Computed values

## amorphous InGaZnO4 generated with a cooling rate of 3 K/ps, Ga atom (bonded to 4 O; 3.86 Å from the defect) at an O vacancy (charge 0; the missing O was bonded to 2 In and 1 Zn; nearest metals Zn at 1.6 Å, In at 1.9 Å, In at 1.9 Å, Ga at 3.3 Å and Zn at 3.6 Å)
r2SCAN results
remark: not checked against measurements; a learned potential made the glass; with the core hole its sign may differ
initial-state Ga 1s core-level binding energy shift relative to the Ga average in the defect-free film: 0.01 eV
Ga 1s binding energy shift without final-state effects, relative to the same atom in the absence of the defect: 0.01 eV

## clean (111) facet of Cu2O, ordered monolayer of the alcohol C8H18O (R-OH → RO* + H*, R = octyl, H* on a surface anion)
optB88-vdW on rev-vdW-DF2 geometries results
remark: this kind of calculation missed its lab check; a non-stoichiometric surface may be more stable; at one density or more, not every molecule is bonded to the surface; at one density or more, protons moved, so the layer isn't quite the equation's product; at one density or more, includes a rearrangement of the surface
grafting density σ with the lower energy per molecule (tested at 3.23 and 4.84): 3.23 molecules/nm²

## ZB ZnS(110) at a coverage of 1 H2S per top-layer Zn (2/3 as H2S*, 1/3 as SH* + H*), band of the rock of SH2 bonded to Zn (mixed with the wag of SH2 bonded to Zn; the higher in wavenumber of 2 such; one mode per cell), in-plane cell area of 1.2 nm²
r2SCAN+rVV10 results
harmonic frequency ω: 674 1/cm
harmonic frequency with H replaced by D: 481 1/cm

## dissociation of adsorbed SiBr2Cl into SiBrCl* and Br* on Si-terminated Mo3Si(110)
rev-vdW-DF2 results
remark: not checked against measurements
ΔrE for separately adsorbed species: 0.03 eV